Computed values

compound	case	method	remark	result
the aqueous conversion of [TiO(SO4)(H2O)4] (octahedral, singlet, ligand bound by 1 sulfuryl O) to [Ti(SO4)(OH)2(H2O)3] (octahedral, singlet, ligand bound by 1 sulfuryl O)	balanced by liquid water; ligand, in any protonation state: sulfate	ωB97M-V/SMD//B3LYP-D4 with 12 explicit outer waters and a learned potential's vibrations	not checked against measurements; unsure by about 10 kJ/mol	standard-state Gibbs free energy change (25 °C) 11.0 kJ/mol
a-Si3N4 with 4.3 NH2/nm² and 4.3 NH/nm²	reaction N-H* + Ru(EtCp)(NC4H4) → N-Ru(NC4H4)* + EtCpH (Ru(EtCp)(NC4H4) = (ethylcyclopentadienyl)(pyrrolyl)ruthenium), supercell area 1.16 nm², p_gas = 10 Pa	transition-state theory on optB88-vdW//r2SCAN+rVV10	r2SCAN+rVV10 missed its lab check on sticking probabilities; a structure isn't fully relaxed; its edge-sharing tetrahedra may be unusually reactive; one patch of a glass that a learned potential made; the product can fall back, so it assumes a further step that takes 1 s; the slab has a lower form; with estimated vibrations	log10 of the net rate per site in s⁻¹ at 150 °C, for this reaction in the absence of competing ones -20.7; log10 of the net rate per site in s⁻¹ at 250 °C, for this reaction in the absence of competing ones -19.5; log10 of the net rate per site in s⁻¹ at 350 °C, for this reaction in the absence of competing ones -18.4; log10 of the net rate per site in s⁻¹ at 450 °C, for this reaction in the absence of competing ones -15.7